Calculated properties

CuInO5P [Pnma, orthorhombic]; r2SCAN; dω/dP of the highest-frequency phonon: 4.0 cm-1/GPa; Grüneisen constant of the highest-frequency vibration: 0.50; minimum phonon Gruneisen parameter with a low-frequency cutoff of 50 cm-1: -14.1; volumetric elastic modulus: 142 GPa
In2Te2S [C2/m, monoclinic]; r2SCAN+rVV10; first-neighbor distance r(In–S): 2.40 Å; first-neighbor distance r(In–Te): 2.82 Å
Ti4ON3 [Pm-3m, cubic]; r2SCAN; first-neighbor distance r(Ti–N): 2.12 Å; first-neighbor distance r(Ti–O): 2.12 Å
Ca3AuIn3Ge2 [P-62m]; r2SCAN; plasma energy ħω_p: 2.9 eV; ⟨v_F²⟩^(1/2): 0.65 ×10⁶ m/s; D(E_F) including both spins: 0.18 per eV per atom; electron-phonon coupling strength: 0.17; λ_tr: 0.17; phonon energy ħω where cumulative λ_tr(ω) reaches λ_tr/2: 13 meV
AlIn2AsSe3 [Cm, monoclinic], mobile holes (h⁺); HSE06 + SOC; highest power factor normalised by the relaxation time at 300 K: 12 ×10¹⁰ W/(m K² s); highest power factor normalised by the relaxation time at 600 K: 21 ×10¹⁰ W/(m K² s); highest power factor normalised by the relaxation time at 900 K: 27 ×10¹⁰ W/(m K² s)
BaFe2F8 [C2]; r2SCAN+U and HSE06 (remark: signs depend on the cell's orientation); piezoelectric matrix element d34 (strain-charge form): -9.8 pC/N; piezoelectric matrix element d36 (strain-charge form): -6.1 pC/N
WZn2CaN4 [Pmn21, orthorhombic]; r2SCAN (remark: without LO-TO splitting); highest phonon wavenumber at q = 0 (without LO–TO splitting): 911 cm-1
RhAs [Pnma]; r2SCAN; average on-site harmonic force constant for rhodium: 134 N/m; average on-site harmonic force constant for arsenic: 161 N/m